According to optB88-vdW//rev-vdW-DF2, Al(CH3)Cl2* dissociation into AlCl2* and CH3* on Mo(111) (remark: the same calculation in rev-vdW-DF2 missed its lab check) has an activation energy (Ea) relative to the adsorbed reactant state of 0.59 eV and an apparent activation energy relative to the gas-phase reactant of -2.83 eV. At the optB88-vdW//rev-vdW-DF2 level, the transfer of SiCl2 from adsorbed cyclo[CH(SiCl2)CHCHCHCH] to the Si-terminated (112) face of tetragonal MoSi2 to leave adsorbed Cp (remark: the same calculation in rev-vdW-DF2 missed its lab check; the surface itself rearranges) shows an activation energy (Ea) relative to the adsorbed reactant state of 1.25 eV. According to RPBE//rev-vdW-DF2, the reaction Ti(CH3CH(CH3)O)(NH2)* → Ti(CH3CH(CH3)O)(NH)* + H* on N/Ti-terminated TiN(100) (remark: the barrier may be too low, as DFT didn't follow the whole path) has an activation energy (Ea) relative to the adsorbed reactant state of 0.84 eV. According to rev-vdW-DF2, the reaction NH2NH* → NH2N* + H* on Ru(10-15) (remark: this method missed its lab check) has an activation energy (Ea) relative to the adsorbed reactant state of 1.19 eV. At the r2SCAN+rVV10//rev-vdW-DF2 level, the reaction AlCl* → Al* + Cl* on Rh(211) (remark: the same calculation in rev-vdW-DF2 missed its lab check; the slab's lower magnetic state isn't used) shows an activation energy (Ea) relative to the adsorbed reactant state of 0.46 eV and an apparent activation energy relative to the gas-phase reactant of -4.23 eV. According to RPBE//rev-vdW-DF2, the reaction cyclo[CH2CH2CH2CHCH2CH2CHCH]* → cod* + H* on Si-terminated IrSi(011) (axes b < a < c) (cod: 1,5-cyclooctadiene) has an activation energy (Ea) relative to the adsorbed reactant state of 1.13 eV. According to r2SCAN+rVV10//rev-vdW-DF2, the reaction Co(iPr-amd)2* → Co(iPr-amd)* + iPr-amd* on Al/Co-terminated CoAl(110) (iPr-amd: N,N'-diisopropylacetamidinate) (remark: the same calculation in rev-vdW-DF2 missed its lab check; the energy of spin polarization is rev-vdW-DF2's; the program warned about an electronic state; the saddle has no imaginary mode on a rigid slab; may be off by tenths of an eV, from the treatment of spin; may be bound too weakly, as this method favours another spin; may be too high, as its change with spin is borrowed; DFT didn't follow the whole path; the slab's lower magnetic state isn't used) has an activation energy (Ea) relative to the adsorbed reactant state of 0.31 eV. At the r2SCAN+rVV10//rev-vdW-DF2 level, SiH3OH* → SiH3* + OH* on Ru/Si-terminated RuSi(110) with the CsCl structure (remark: the same calculation in rev-vdW-DF2 missed its lab check; it probably has a faster way to split) shows an activation energy (Ea) relative to the adsorbed reactant state of 1.02 eV and an apparent activation energy relative to the gas-phase reactant of -0.98 eV.